Simulation summary

Compound	Symmetry	Functional	Remark	Result
Hg5Al2	C2/c	PET-OMAD-S (machine-learned potential)	without LO-TO splitting	highest-frequency Γ mode without LO–TO splitting 245 1/cm
tetragonal Cd1 Ge1 K2 O4	#82	DFT-HSE06	-	E_f -1.66 eV/atom
orthorhombic K2 Pd1 Te2	#36	DFT-PBEsol	-	median energy of optical excitations 2.812 eV
InScO3	P63/mmc	DFT-PBEsol	-	second-order elastic constant C33 252.3 GPa; second-order elastic constant C44 63.65 GPa; Poisson's ratio (Voigt–Reuss–Hill average) 0.336; vL (polycrystal) 6.756 km/s; transverse elastic wave velocity in the polycrystal 3.357 km/s; Debye temperature from elastic wave velocities 479.7 K